Within PBE0-D3(BJ) on r²SCAN+rVV10 geometries, the reaction Si-C + H2O → Si-OH + H-C of one molecule with one Si-C bond in amorphous Si₃₆N₂₂C₂₈H₅₄ (SiCN:H, [H] = 39 at.%) (one bond selected for low ETS, r = 1.92 Å, θ(Si–C–X) = 93°/102°/146°, nearest neighbors of attacked Si: 2 N and 2 C, of leaving C: 1 H and 3 Si) (remark: barely checked against measurements; the glass is a bond-switching model; probably about 0.2 eV too low, to judge by coupled cluster on molecules) is found to have a TS energy (relative to the isolated molecule and bare glass) of 0.59 eV and an activation barrier ΔE‡ referenced to the molecule's most stable precursor state at the bond of 0.98 eV.
C on B's site in free-standing monolayer h-BN was studied in r²SCAN+rVV10, where its stable charge state at midgap Fermi level equals 0.00 e.
Within HSE06 (relaxed in HSE06), nitrogen substituting for oxygen in amorphous indium gallium zinc oxide (In:Ga:Zn = 3:1:2) (O site, originally CN = 3 with r(O–In) = 2.03, 2.05, 2.08 Å, EC − EF = 0, w.r.t. ½N₂ and ½O₂) (remark: a learned potential made the glass; not checked against measurements, and a related check on crystals missed; one site in one model) is found to have an energy of formation for charge state +1 of 6.35 eV, an energy of formation for charge state 0 of 4.68 eV and an energy of formation for charge state -1 of 4.48 eV.
A Ga atom (neighbours O at 1.83, 1.85 and 1.87 Å; nearest metal Zn at 2.68 Å; 1.53 Å from the defect) with the most spin in its sphere at an O vacancy (charge +1; the missing O was bonded to 1 Ga and 3 Zn; nearest metals Ga at 1.5 Å, Zn at 1.9 Å, Zn at 2.2 Å, Zn at 2.3 Å and Zn at 3.4 Å) in amorphous oxide of Ga and Zn in the atomic ratio 1:5 was studied in LAK on r²SCAN geometries (remark: not checked against measurements; a learned potential made the glass; the isotropic part lacks core polarization; this form is never the stable one in HSE06), where its isotropic component of the ⁶⁹Ga hyperfine coupling tensor equals 1070 MHz, its ⁶⁹Ga hyperfine tensor principal component with the smallest absolute value equals 996 MHz, its ⁶⁹Ga hyperfine principal value (intermediate in magnitude) equals 1001 MHz and its ⁶⁹Ga hyperfine principal value (largest in magnitude) equals 1213 MHz.